Task: estimate the LDA result for Janus SnSSe (+3% (0001) biaxial strain).
Answer: lowest zone-center optical phonon frequency (negative if imaginary) 149.4 cm⁻¹

Q: What does PBE+D3(BJ) give for B2 LuAu [Pm-3m] (+3% biaxial strain in the (001) plane, other dimensions held)?
A: The lowest zone-center optical phonon frequency (negative if imaginary) is 76.63 cm⁻¹.

Task: estimate the PBEsol result for LiMgN [F$\bar{4}$3m].
Answer: lowest zone-center optical phonon frequency (negative if imaginary) 445.9 cm⁻¹, orientation-averaged phonon thermal conductivity at room temperature 20.34 W m⁻¹ K⁻¹ and lattice thermal conductivity (κ$_{xx}$ + κ$_{yy}$ + κ$_{zz}$)/3 at room temperature with one isotope per element 21.10 W m⁻¹ K⁻¹

Task: estimate the optB88-vdW result for Ba$_{2}$N [R$\bar{3}$m] (+2% (0001) biaxial strain).
Answer: lowest zone-center optical phonon frequency (negative if imaginary) 63.25 cm⁻¹